First-principles data

Crystal; Functional; Remark; Log10 of the rate constant in cm³ molecule⁻¹ s⁻¹ (100 °C, high-pressure limit); Log10 of the rate constant in cm³ molecule⁻¹ s⁻¹ (200 °C, high-pressure limit); Log10 of the rate constant in cm³ molecule⁻¹ s⁻¹ (300 °C, high-pressure limit); Log10 of the rate constant in cm³ molecule⁻¹ s⁻¹ (400 °C, high-pressure limit)
gas-phase protolysis Mo((CH3)3CN)2(N(CH3)2)2 + CH3OH → Mo((CH3)3CN)2(N(CH3)2)(CH3O) + HN(CH3)2; transition-state theory with Eckart tunneling on PBE0-D3(BJ)//ωB97X-D3(BJ); the same calculation in ωB97M-V missed its lab check on rates; -16.8; -16.6; -16.4; -16.2